Calculated properties

| formula | symmetry | theory | remark | result |
|---|---|---|---|---|
| Y-Rh-Ag-Au compound YRhAgAu | Pmmm | r²SCAN | - | R at λ = 450 nm 58 %; R at λ = 550 nm 57 %; R at λ = 633 nm 58 %; R at λ = 650 nm 59 % |
| Cs2LiVSe4 | Fddd | r2SCAN+rVV10 | - | volume 32.6 Å^3/atom |
| lithium mercury neptunium oxide LiHgNpO5 | C2/c | r²SCAN | - | occupation n_2p per O atom 4.6; centre of gravity of the occupied O 2p states with respect to the top of the valence band -2.28 eV |
| yttrium copper germanide Y3Cu2Ge3 | Cmcm | r²SCAN | - | average atomic basin volume of yttrium from Bader analysis 16.6 Å3; average atomic basin volume of copper from Bader analysis 16.5 Å3; average atomic basin volume of germanium from Bader analysis 24.6 Å3 |
| manganese iron arsenide MnFeAs | P-62m | r²SCAN | - | electric field gradient V_zz at Mn 2.89 ×10²¹ V/m²; (V_xx − V_yy)/V_zz at the Mn site 0.25; magnitude of C_Q(Mn) 23.1 MHz; position of the highest-frequency peak in the manganese NQR spectrum 6.83 MHz; electric field gradient V_zz at Fe 3.71 ×10²¹ V/m²; (V_xx − V_yy)/V_zz at the Fe site 0.05 |
| Ba2Gd2Si4O13 | C2/c | r²SCAN | - | largest sphere-integrated spin magnetic moment 6.86 Bohr magnetons; stabilization energy of the best altermagnetic state over the best competing magnetic state -0.7 meV per magnetic atom |
| EuRhTeO6 | P-31c | r²SCAN | - | occupation n_5d per Eu atom 1.0; E_F-referenced center of mass of the occupied Eu 5d partial DOS -4.33 eV; occupation n_4f per Eu atom 6.3; E_F-referenced center of mass of the occupied Eu 4f partial DOS -1.04 eV; occupation n_4d per Rh atom 7.2; E_F-referenced center of mass of the occupied Rh 4d partial DOS -2.39 eV |
| sodium zinc oxide Na3Zn2O4 | Pnnm | HSE | - | calculated energy gap for one spin direction 4.21 eV |
| samarium bismuth tungsten oxide SmBiW2O9 | Pnma | HSE | 4f levels left out | calculated E_g 4.40 eV |
| ScIrGa | P-62m | r²SCAN | - | electric field gradient V_zz at Sc 1.10 ×10²¹ V/m²; (V_xx − V_yy)/V_zz at the Sc site 0.84; magnitude of C_Q(Sc) 5.84 MHz; position of the highest-frequency peak in the scandium NQR spectrum 1.16 MHz; electric field gradient V_zz at Ga -2.16 ×10²¹ V/m²; (V_xx − V_yy)/V_zz at the Ga site 0.03 |
| Hf-Ir-Al compound HfIrAl5 | P4/mmm | r²SCAN | - | average interband contribution to Im(ε) in the 800–2500 nm range 23 |
| SrTcO4F | C2/m | r2SCAN shifted to the HSE06 gap | - | long-wavelength index of refraction 1.77; electronic contribution to the dielectric constant 3.14; 589 nm refractive index 1.82; Δn(λ → ∞) 0.045; 589 nm birefringence 0.049; Abbe's number 25 |
| Pt3Ag | Cmmm | r²SCAN | - | average atomic basin volume of platinum from Bader analysis 16.3 Å3; average atomic basin volume of silver from Bader analysis 13.6 Å3 |
| BaCa5Zn6 | Cmmm | r²SCAN | - | C44 21.8 GPa; C55 22.9 GPa; C66 13.2 GPa |
| strontium titanium iridium oxide Sr3TiIrO7 | I4mm | HSE | - | calculated energy gap for one spin direction 1.35 eV |
| thallium uranium hafnium oxide Tl2U3HfO12 | R-3m | r²SCAN | - | occupation n_5f per U atom 2.4; centre of gravity of the occupied U 5f states with respect to the top of the valence band -1.88 eV; occupation n_5d per Hf atom 1.6; centre of gravity of the occupied Hf 5d states with respect to the top of the valence band -3.13 eV; occupation n_2p per O atom 4.6; centre of gravity of the occupied O 2p states with respect to the top of the valence band -2.03 eV |
| Fe-Ru-Ir compound FeRu2Ir | Pnma | r²SCAN | - | calculated band gap with SOC 0.00 eV |
| lithium thallium magnesium chloride LiTlMg2Cl6 | C2/c | r2SCAN+rVV10 | - | E above hull 111 meV/atom; cohesive energy E_c 3.46 eV per atom; crystal density 2.86 g/cm³; E_form (SOC) -1.890 eV per atom |
| Sc-Hf-Au compound ScHfAu | C2/m | r²SCAN | - | volume-normalised absorption cross-section of a small spherical particle in water over 400–700 nm 18 μm²/μm³; volume-normalised absorption cross-section of a small spherical particle in water over 700–1350 nm 6.1 μm²/μm³ |
| titanium niobium tin carbide Ti3NbSn2C2 | P3m1 | r²SCAN | - | occupation n_5p per Sn atom 2.8; E_F-referenced center of mass of the occupied Sn 5p partial DOS -3.72 eV; occupation n_2p per C atom 3.3; E_F-referenced center of mass of the occupied C 2p partial DOS -4.00 eV |
| VNi6Cu | P-6m2 | r²SCAN | - | bulk resistivity times mean free path along the axis where the product is largest 20.3 ×10⁻¹⁶ Ω m² |
| Sc-Ir-Pd compound Sc4Ir3Pd | P4/mmm | r²SCAN | - | Fermi-level DOS projected onto Sc 3d orbitals (per eV per Sc atom) 0.28; Fermi-level DOS projected onto Ir 5d orbitals (per eV per Ir atom) 0.36; Fermi-level DOS projected onto Pd 4d orbitals (per eV per Pd atom) 0.23 |
| copper cadmium vanadium oxide CuCdVO4 | Cmcm | r²SCAN | - | C11 173 GPa; C12 67.6 GPa; C13 88.9 GPa; C22 139 GPa; C23 96.2 GPa; C33 283 GPa |
| YbAs2O6 | P-31m | r²SCAN | - | electronic density of states at the Fermi level N(E_F) 0.33 per eV per atom |
| Na3AcBi2Se6 | C2/m | r2SCAN+rVV10 | - | m_e*[010] 0.43 m_0; effective mass of electrons at an angle of 6° to the crystallographic a axis 0.53 m_0; effective mass of electrons at an angle of 6° to the normal of the ab plane 4.0 m_0 |
| RbPuH2Br8 | P-1 | r2SCAN+rVV10 | - | ΔE to next VB (same spin) 0.00 eV |
| rubidium osmium hydride Rb3OsH7 | Fmm2 | HSE | - | calculated direct gap E_g^dir 3.91 eV; calculated band gap with SOC 3.73 eV; calculated minimum direct band gap with spin-orbit coupling 3.74 eV |
| C5H4CdN10 | P-1 | r2SCAN+rVV10 | - | m*_DOS (electrons) 15 m_0; effective DOS N_c (T = 300 K) 1.4e+21 per cm³; splitting between the lowest and second-lowest conduction bands 0.03 eV; effective mass of a hole (m*_h) 3.0 m_0; density of states effective mass of holes 5.3 m_0; effective density of states at the valence band edge at 300 K 3.1e+20 per cm³ |
| CuTe2I | P2_1/c | r2SCAN+rVV10 | - | nearest-neighbour bond length d(Cu–Te) 2.54 Å; nearest-neighbour bond length d(Cu–I) 2.61 Å |
| Mg-Au-Bi compound Mg5Au2Bi2 | Cmce | r²SCAN | - | average atomic basin volume of magnesium from Bader analysis 7.1 Å3; average atomic basin volume of gold from Bader analysis 37.1 Å3; average atomic basin volume of bismuth from Bader analysis 48.2 Å3 |
| Hf5Ge2Si2 | Cmce | r²SCAN | - | bulk resistivity times mean free path along the axis where the product is largest 24.2 ×10⁻¹⁶ Ω m² |
| La3GeSi | Pmmn | r²SCAN | - | C11 110 GPa; C12 41.7 GPa; C13 43.4 GPa; C22 46.3 GPa; C23 28.8 GPa; C33 114 GPa |